First-principles data

aqueous cleavage of the Si-O bond of Si(OH)2-O in the ring Si(OH)2O(SiH2O)3 (a cluster model of SiO2) by HF with H3PO4, extra explicit H2O: 3, etchant: 1 mol/L, preassociated, mechanism: associative / LC-ωPBE-D3(BJ)/SMD//B3LYP-D4 (remark: this method missed its lab check) / Gibbs free energy of activation ΔG‡ at 25 °C for the greatest climb from the reactants or any previously reached minimum 58.0 kJ/mol / log10(k_Eyring/s⁻¹) per bond at 25 °C with 1 mol/L pre-associated etchant 2.6
reaction in which aqueous peracetic acid oxidizes the silicon–hydrogen bond of the SiH(GeH₃)(OH)-H cluster model for SiGe, extra explicit H2O: 3, etchant: 1 mol/L, reaction type: multistep oxidation / PBE0-D3(BJ)/SMD//B3LYP-D4 (remark: this method missed its lab check) / Gibbs free energy of activation ΔG‡ at 25 °C for the greatest climb from the reactants or any previously reached minimum 88.7 kJ/mol / log10(k_Eyring/s⁻¹) per bond at 25 °C with 1 mol/L etchant -2.7
aqueous-phase oxidation of Ge(OH)F₂-SiH₃ (a cluster representing SiGe) at the Ge-Si bond by the HO₂⁻ ion, alternative path (not the lowest found) via multi-step oxidation, 3 extra explicit waters, 1 M etchant / ωB97M-V/C-PCM//B3LYP-D4 (remark: this method missed its lab check; rough, as a constrained structure stands in for a saddle; ωB97M-V's barriers for Ge and SiGe are far above those from measured etch rates) / Gibbs free energy of activation ΔG‡ at 25 °C for the greatest climb from the reactants or any previously reached minimum 92.9 kJ/mol
cleavage of the Ga–N bond by aqueous F⁻ in the GaCl₂(H₂O)-NHGa(OH)₂(H₂O) cluster model of GaN, 3 additional explicit waters, etchant concentration 1 mol/L, via initial coordination of the entering group to the metal / r2SCAN-D4/SMD//B3LYP-D4 (remark: this method missed its lab check; the metal has fewer neighbors than in many solids, so may react far more easily than its film; the metal may hold too few waters; ωB97M-V's barriers on metals are below measured ones; forms with a further bridge, which can be much lower, were left out) / Gibbs free energy of activation ΔG‡ at 25 °C for the greatest climb from the reactants or any previously reached minimum 51.7 kJ/mol / log10(k_Eyring/s⁻¹) per bond at 25 °C with 1 mol/L etchant 3.7
the aqueous cleavage of the Si-Si bond of SiH2(OH)-SiH3 (a cluster model of silicon) by HF2⁻ with NH4⁺, 3 further explicit waters, etchant at 1 mol/L, its parts already together, a second alternative to the lowest path found, associative path / LC-ωPBE-D3(BJ)/SMD//B3LYP-D4 (remark: this method missed its lab check) / Gibbs free energy of activation ΔG‡ at 25 °C for the greatest climb from the reactants or any previously reached minimum 95.0 kJ/mol
cleavage of the In–O bond by aqueous Cl⁻ in the In(OH)₂(H₂O)-OIn(OH)₂(H₂O) cluster model of In₂O₃, 3 additional explicit waters, etchant concentration 1 mol/L, via initial coordination of the entering group to the metal / ωB97M-V/SMD//B3LYP-D4 (remark: this method missed its lab check; the metal has fewer neighbors than in many solids, so may react far more easily than its film; the metal may hold too few waters; ωB97M-V's barriers on metals are below measured ones; forms with a further bridge, which can be much lower, were left out) / Gibbs free energy of activation ΔG‡ at 25 °C for the greatest climb from the reactants or any previously reached minimum 42.1 kJ/mol / log10(k_Eyring/s⁻¹) per bond at 25 °C with 1 mol/L etchant 5.4
Si–O bond cleavage of SiH(CH₃)₂–OSiH₃ by the F⁻ anion in aqueous solution (cluster model of a silylated oxide or low-k dielectric film), 1 M etchant, 3 more waters treated explicitly, associative channel / ωB97M-V/SMD//B3LYP-D4 (remark: this method missed its lab check) / Gibbs free energy of activation ΔG‡ at 25 °C for the greatest climb from the reactants or any previously reached minimum 69.9 kJ/mol / log10(k_Eyring/s⁻¹) per bond at 25 °C with 1 mol/L etchant 0.5 / log k2 (Eyring, per bond, k2 in M⁻¹ s⁻¹, 25 °C, infinite dilution) 0.5
aqueous-phase scission of the Si-N linkage of the cluster Si(NHSiH₃)₂(NH₂)-NHSiH₃ (model for Si3N4) by HO₂⁻, keeping the anion's O-O bond unbroken, 1 M etchant, 3 more waters treated explicitly, associative channel / r2SCAN-D4/SMD//B3LYP-D4 (remark: this method missed its lab check; ωB97M-V's Si-N barriers are far below those from measured etch rates) / Gibbs free energy of activation ΔG‡ at 25 °C for the greatest climb from the reactants or any previously reached minimum 44.0 kJ/mol / log10(k_Eyring/s⁻¹) per bond at 25 °C with 1 mol/L etchant 5.1
cleavage of the Si–O bond by aqueous F⁻ in the SiF₃-OSiH₃ cluster model of SiO₂, with 1 additional explicit H₂O, etchant 1 mol/L, alternative associative mechanism, not the lowest-barrier path found / DLPNO-CCSD(T)/CBS//B3LYP-D4 plus ωB97M-V/SMD solvation (remark: this method missed its lab check; rough, as a constrained structure stands in for a saddle; with so few waters the barrier may be far off) / Gibbs free energy of activation ΔG‡ at 25 °C for the greatest climb from the reactants or any previously reached minimum 84.4 kJ/mol
splitting of the Ge-Ge bond by HF under aqueous conditions in the Ge(GeH₃)(OH)F-GeH₃ cluster representing germanium, 1 M etchant, 3 more waters treated explicitly, associative channel / LC-ωPBE-D3(BJ)/SMD//B3LYP-D4 (remark: this method missed its lab check; ωB97M-V's barriers for Ge and SiGe are far above those from measured etch rates) / Gibbs free energy of activation ΔG‡ at 25 °C for the greatest climb from the reactants or any previously reached minimum 158.2 kJ/mol / log10(k_Eyring/s⁻¹) per bond at 25 °C with 1 mol/L etchant -14.9
aqueous hydrolysis, with H₃PO₄ assisting, of the Si-O bond joining Si(OH)₃ and OSi(CH₃)₃ in a silylated-oxide or low-k-film cluster model, 1 M etchant, 3 more waters treated explicitly, associative channel / LC-ωPBE-D3(BJ)/SMD//B3LYP-D4 (remark: this method missed its lab check) / Gibbs free energy of activation ΔG‡ at 25 °C for the greatest climb from the reactants or any previously reached minimum 83.6 kJ/mol / log10(k_Eyring/s⁻¹) per bond at 25 °C with 1 mol/L etchant -1.9
aqueous cleavage of the Sn-O bond of Sn(CH3)(OH)2-OSn(OH)2CH3 (a cluster model of a tin-oxo resist) by HF with H3O⁺, with 3 extra waters treated explicitly, 1 mol L⁻¹ preassembled etchant, metal first coordinates the incoming group / ωB97M-V/C-PCM//B3LYP-D4 (remark: this method missed its lab check; the metal has fewer neighbors than in many solids, so may react far more easily than its film; the metal may hold too few waters; ωB97M-V's barriers on metals are below measured ones; forms with a further bridge, which can be much lower, were left out) / Gibbs free energy of activation ΔG‡ at 25 °C for the greatest climb from the reactants or any previously reached minimum 36.7 kJ/mol / log10(k_Eyring/s⁻¹) per bond at 25 °C with 1 mol/L pre-associated etchant 6.4
Ge-Si bond oxidation by H₂O₂ + F⁻ (aqueous, SiGe cluster model GeH₃-SiH₃), extra explicit H2O: 3, etchant: 1 M and preassociated, oxidation: multistep / ωB97M-V/SMD//B3LYP-D4 (remark: this method missed its lab check; ωB97M-V's barriers for Ge and SiGe are far above those from measured etch rates) / Gibbs free energy of activation ΔG‡ at 25 °C for the greatest climb from the reactants or any previously reached minimum 96.5 kJ/mol / log10(k_Eyring/s⁻¹) per bond at 25 °C with 1 mol/L pre-associated etchant -4.1
H₃PO₄-assisted hydrolysis of the Si–Ge bond in the SiGe cluster model SiH₂(OH)-GeH₃ in aqueous solution, extra explicit H2O: 3, etchant: 1 mol/L, pathway: direct, no adduct / r2SCAN-D4/SMD//B3LYP-D4 (remark: this method missed its lab check; ωB97M-V's barriers for Ge and SiGe are far above those from measured etch rates) / Gibbs free energy of activation ΔG‡ at 25 °C for the greatest climb from the reactants or any previously reached minimum 92.9 kJ/mol / log10(k_Eyring/s⁻¹) per bond at 25 °C with 1 mol/L etchant -3.5
aqueous-phase oxidation of the germanium–silicon bond in GeH₃-SiH₃ (a model cluster for SiGe) using H₂O₂ as the oxidant along with NH₃, extra explicit H2O: 3, etchant: 1 M and preassociated, oxidation: multistep / r2SCAN-D4/SMD//B3LYP-D4 (remark: this method missed its lab check; ωB97M-V's barriers for Ge and SiGe are far above those from measured etch rates) / Gibbs free energy of activation ΔG‡ at 25 °C for the greatest climb from the reactants or any previously reached minimum 54.0 kJ/mol / log10(k_Eyring/s⁻¹) per bond at 25 °C with 1 mol/L pre-associated etchant 3.3
reaction of the SiGe model cluster Si(GeH₃)₃-GeH₃ with HF₂⁻ and NH₄⁺ in water that breaks the Si–Ge bond, associative mechanism, not the lowest pathway located, 3 additional explicit waters, preformed etchant complex at 1 mol/L / ωB97M-V/C-PCM//B3LYP-D4 (remark: this method missed its lab check; ωB97M-V's barriers for Ge and SiGe are far above those from measured etch rates) / Gibbs free energy of activation ΔG‡ at 25 °C for the greatest climb from the reactants or any previously reached minimum 122.4 kJ/mol
the aqueous cleavage of the Si-O bond of SiF3-OSiF3 (a cluster model of SiO2) by H3PO4, 3 further explicit waters, etchant at 1 mol/L, an alternative to the lowest path found, associative path / ωB97M-V/C-PCM//B3LYP-D4 (remark: this method missed its lab check) / Gibbs free energy of activation ΔG‡ at 25 °C for the greatest climb from the reactants or any previously reached minimum 51.3 kJ/mol
aqueous Ge-O scission with H₃PO₄ as the etching species (GeF₃-OSiH₃ cluster for SiGe oxide), 3 extra explicit H2O, [etchant] = 1 M, associative alternative to the lowest pathway found / LC-ωPBE-D3(BJ)/SMD//B3LYP-D4 (remark: this method missed its lab check; rough, as a constrained structure stands in for a saddle) / Gibbs free energy of activation ΔG‡ at 25 °C for the greatest climb from the reactants or any previously reached minimum 51.9 kJ/mol
aqueous Sn–N bond cleavage by H2O in SnF₃-NHSn(OH)₃ (oxidized Sn nitride surface cluster), hydrolyzed in pure water, 3 more waters included explicitly / r2SCAN-D4/SMD//B3LYP-D4 (remark: this method missed its lab check; the metal has fewer neighbors than in many solids, so may react far more easily than its film; the metal may hold too few waters; ωB97M-V's barriers on metals are below measured ones; forms with a further bridge, which can be much lower, were left out) / Gibbs free energy of activation ΔG‡ at 25 °C for the greatest climb from the reactants or any previously reached minimum 90.0 kJ/mol / log10 of the per-bond transition state theory rate in s⁻¹ at 25 °C in pure H2O -3.0
reaction of OH⁻ with the SiGe oxide model cluster Ge(OH)₃-OSiH₃ in water that breaks the Ge–O bond, 6 extra explicit H2O, [etchant] = 1 M, associative alternative to the lowest pathway found / ωB97M-V/C-PCM//B3LYP-D4 (remark: this method missed its lab check) / Gibbs free energy of activation ΔG‡ at 25 °C for the greatest climb from the reactants or any previously reached minimum 34.9 kJ/mol
the aqueous cleavage of the Si-O bond of Si(OH)2-O in the ring Si(OH)2O(SiH2O) (a cluster model of strained SiO2) by HF2⁻ with NH4⁺, 3 further explicit waters, etchant at 1 mol/L, its parts already together, associative path / LC-ωPBE-D3(BJ)/SMD//B3LYP-D4 (remark: this method missed its lab check) / Gibbs free energy of activation ΔG‡ at 25 °C for the greatest climb from the reactants or any previously reached minimum 29.2 kJ/mol / log10(k_Eyring/s⁻¹) per bond at 25 °C with 1 mol/L pre-associated etchant 7.7
the aqueous cleavage of the Si-Br bond of Si(SiH3)3-Br (a cluster model of silicon after a halogen's etch) by OH⁻, 4 further explicit waters, etchant at 1 mol/L, direct path with no adduct / PBE0-D3(BJ)/SMD//B3LYP-D4 (remark: this method missed its lab check; rough, as its top isn't a saddle) / Gibbs free energy of activation ΔG‡ at 25 °C for the greatest climb from the reactants or any previously reached minimum 35.8 kJ/mol / log10(k_Eyring/s⁻¹) per bond at 25 °C with 1 mol/L etchant 6.5
Si–N bond cleavage in Si(NH₂)F₂-N(SiH₃)₂ (a silicon nitride cluster model) by HF₂⁻ with NH₄⁺ in aqueous solution, extra explicit H2O: 3, etchant: 1 mol/L, preassociated, mechanism: associative / LC-ωPBE-D3(BJ)/SMD//B3LYP-D4 (remark: this method missed its lab check; probably overstates the barrier, as another protonated group would leave first; ωB97M-V's Si-N barriers are far below those from measured etch rates) / Gibbs free energy of activation ΔG‡ at 25 °C for the greatest climb from the reactants or any previously reached minimum 46.6 kJ/mol / log10(k_Eyring/s⁻¹) per bond at 25 °C with 1 mol/L pre-associated etchant 4.6
Hf-O bond breaking by H₃PO₄(aq) in HfO₂ modeled as a Hf(OH)₃-OHf(OH)₃ cluster, etchant at 1 mol/L, no additional explicit waters, path with prior binding of the new group to the metal / r2SCAN-D4/SMD//B3LYP-D4 (remark: this method missed its lab check; the metal has fewer neighbors than in many solids, so may react far more easily than its film; the metal may hold too few waters; ωB97M-V's barriers on metals are below measured ones; forms with a further bridge, which can be much lower, were left out) / Gibbs free energy barrier at 25 °C (largest rise from the reactants or any preceding minimum, including off-path minima) 62.8 kJ/mol / log10(k_Eyring/s⁻¹) per bond at 25 °C with 1 mol/L etchant 1.8
the aqueous oxidation of the Si-Si bond of Si(OSiH3)(SiH3)(OH)-SiH3 (a cluster model of silicon with oxygen) by peracetic acid, 3 further explicit waters, etchant at 1 mol/L, a second alternative to the lowest path found, one-step oxidation / LC-ωPBE-D3(BJ)/SMD//B3LYP-D4 (remark: this method missed its lab check) / Gibbs free energy of activation ΔG‡ at 25 °C for the greatest climb from the reactants or any previously reached minimum 102.0 kJ/mol
the aqueous cleavage of the Hf-O bond of Hf(OH)3-OHf(OH)3 (a cluster model of HfO2) by F⁻, 6 further explicit waters, etchant at 1 mol/L, an alternative to the lowest path found, a path on which the metal first binds the new group / ωB97M-V/C-PCM//B3LYP-D4 (remark: this method missed its lab check; the metal has fewer neighbors than in many solids, so may react far more easily than its film; the metal may hold too few waters; ωB97M-V's barriers on metals are below measured ones; forms with a further bridge, which can be much lower, were left out) / Gibbs free energy of activation ΔG‡ at 25 °C for the greatest climb from the reactants or any previously reached minimum 67.3 kJ/mol
Ge–Si bond cleavage in Ge(SiH₃)(OH)F-SiH₃ (a cluster model of SiGe) by HF₂⁻ in aqueous solution, 3 extra explicit H2O, [etchant] = 1 M, associative alternative to the lowest pathway found / ωB97M-V/C-PCM//B3LYP-D4 (remark: this method missed its lab check; rough, as a constrained structure stands in for a saddle; ωB97M-V's barriers for Ge and SiGe are far above those from measured etch rates) / Gibbs free energy of activation ΔG‡ at 25 °C for the greatest climb from the reactants or any previously reached minimum 139.8 kJ/mol
aqueous cleavage of the Si-O bond of SiF-O at a bridgehead of the cage Si(OSiH2O)3SiH (a cluster model of SiO2) by HF, 1 M etchant, 3 more waters treated explicitly, associative channel / r2SCAN-D4/SMD//B3LYP-D4 (remark: this method missed its lab check) / Gibbs free energy of activation ΔG‡ at 25 °C for the greatest climb from the reactants or any previously reached minimum 53.1 kJ/mol / log10(k_Eyring/s⁻¹) per bond at 25 °C with 1 mol/L etchant 3.5
Si–Ge bond cleavage in Si(GeH₃)(OH)₂-GeH₃ (a cluster model of SiGe) by OH⁻ in aqueous solution, 1 M etchant, 4 more waters treated explicitly, associative channel / ωB97M-V/SMD//B3LYP-D4 (remark: this method missed its lab check; ωB97M-V's barriers for Ge and SiGe are far above those from measured etch rates) / Gibbs free energy of activation ΔG‡ at 25 °C for the greatest climb from the reactants or any previously reached minimum 56.5 kJ/mol / log10(k_Eyring/s⁻¹) per bond at 25 °C with 1 mol/L etchant 2.9 / log k2 (Eyring, per bond, k2 in M⁻¹ s⁻¹, 25 °C, infinite dilution) 6.5
Si–N bond cleavage in Si(OH)₃-NHSi(OH)₃ (a silicon nitride cluster model) by HF₂⁻ with NH₄⁺ in aqueous solution, associative mechanism, not the lowest pathway located, 3 additional explicit waters, preformed etchant complex at 1 mol/L / ωB97M-V/C-PCM//B3LYP-D4 (remark: this method missed its lab check; ωB97M-V's Si-N barriers are far below those from measured etch rates) / Gibbs free energy of activation ΔG‡ at 25 °C for the greatest climb from the reactants or any previously reached minimum 51.5 kJ/mol
Si-O bond breaking by H₃PO₄(aq) in SiO₂ modeled as a Si(OSiH₃)(OH)₂-OSiH₃ cluster, with 1 additional explicit H₂O, etchant 1 mol/L, alternative associative mechanism, not the lowest-barrier path found / r2SCAN-D4/SMD//B3LYP-D4 (remark: this method missed its lab check; a structure keeps a stray imaginary mode) / Gibbs free energy of activation ΔG‡ at 25 °C for the greatest climb from the reactants or any previously reached minimum 75.4 kJ/mol
the aqueous cleavage of the Si-H bond of SiH3-H by HF2⁻ with NH4⁺, 3 further explicit waters, etchant at 1 mol/L, its parts already together, associative path / r2SCAN-D4/SMD//B3LYP-D4 (remark: this method missed its lab check) / Gibbs free energy of activation ΔG‡ at 25 °C for the greatest climb from the reactants or any previously reached minimum 67.1 kJ/mol / log10(k_Eyring/s⁻¹) per bond at 25 °C with 1 mol/L pre-associated etchant 1.0